Calculations on wurtzite AlN co-doped with Zn on 4.17% of cation sites and O on 4.17% of anion sites (fully relaxed, single Al$_{46}$Zn$_{2}$N$_{46}$O$_{2}$ SQS) with HSE06 on r2SCAN+rVV10 geometries (remark: this method missed its lab check) yield a calculated bandgap energy (counting any defect levels) of 5.2 eV.

Calculations on the gas-phase protolysis SnH2(CH3)2 + H2 → SnH3(CH3) + CH4 with ωB97X-D3(BJ) yield a reacting Sn-C bond length in reactant 1 of 2.13 Å, a Mayer bond order (MBO) of the reactive Sn–C bond in the first reactant of 1.03, a net charge on the Sn atom in reactant 1 by Hirshfeld partitioning of 0.43 e, a length of the H-H bond of the second reactant that undergoes reaction of 0.76 Å and a Mayer bond order (MBO) of the second reactant's reacting H–H bond of 1.00.

With r2SCAN+rVV10, we obtain for zb-Al$_{0.75}$Sc$_{0.25}$N:Mg,Si with Mg on 4.17% and Si on 4.17% of cation sites (fully relaxed, single Al$_{32}$Sc$_{12}$Si$_{2}$Mg$_{2}$N$_{48}$ SQS) an average AIM (Bader) charge of Al of 2.48 e, an average AIM (Bader) charge of Sc of 1.86 e, an average AIM (Bader) charge of Mg of 1.69 e, an average AIM (Bader) charge of Si of 3.12 e and an average AIM (Bader) charge of N of -2.32 e.

Calculations on Zn diffusion along the Σ3 (112)[1-10] symmetric tilt grain boundary in bcc Mo with RPBE (remark: the same calculation in r2SCAN missed its lab check) yield an activation energy Q for diffusion parallel to [1$\bar{1}$0], incl. any defect formation of 3.71 eV, an activation energy Q for diffusion parallel to [11$\bar{1}$], incl. any defect formation of 3.49 eV, an activation energy in the easiest direction minus the bulk value of -0.43 eV and a ΔQ + E$_{seg}$ for the direction of lowest activation energy, with ΔQ = Q$_{gb}$ − Q$_{bulk}$ of -0.59 eV.

Calculations on the gas-phase protolysis NbCp(CO)4 + HI → NbI(CO)4 + CpH with PW6B95-D3(BJ)//ωB97X-D3(BJ) (remark: the same calculation in ωB97M-V missed its lab check on activation energies) yield an activation enthalpy at 298 K relative to the separated reactants on the singlet surface of 115.4 kJ mol⁻¹.

With optB88-vdW//rev-vdW-DF2, we obtain for the dissociation of adsorbed SiH$_{2}$Cl$_{2}$ into adsorbed SiH$_{2}$Cl and Cl on CH$_{2}$CHCH$_{2}$-precovered Ni/Si-terminated NiSi(111) (1.7 CH$_{2}$CHCH$_{2}$/nm²) (surface cell area 1.16 nm²) (remark: the same calculation in rev-vdW-DF2 missed its lab check on clean surfaces' barriers; the saddle is mainly another motion than the bond's breaking) an activation barrier relative to the adsorbed reactant of 0.17 eV and an activation barrier for the back reaction starting from separately adsorbed products of 1.55 eV.

Calculations on gaseous AlMe2(CH2SiMe3) (name: dimethyl(trimethylsilylmethyl)aluminium) with G0W0@ωB97X-D3(BJ)//ωB97X-D3(BJ) (remark: not checked against measurements) yield a binding energy of the occupied level numbered 2 from the HOMO, degenerate sets counted once of 10.0 eV, a binding energy of the occupied level numbered 3 from the HOMO, degenerate sets counted once of 10.8 eV, a binding energy of the occupied level numbered 4 from the HOMO, degenerate sets counted once of 11.4 eV, a binding energy of the occupied level numbered 5 from the HOMO, degenerate sets counted once of 12.8 eV, a binding energy of the occupied level numbered 6 from the HOMO, degenerate sets counted once of 13.5 eV and a binding energy of the occupied level numbered 7 from the HOMO, degenerate sets counted once of 13.7 eV.

Calculations on gaseous La(NH2)(OiPr)2 (name: amidodiisopropoxolanthanum) with ωB97M-V//ωB97X-D3(BJ) yield a ΔE$_{relax}$ (cation, neutral geometry → cation geometry) of -0.93 eV and an energy of the optimised anion relative to the vertically formed anion of -0.06 eV.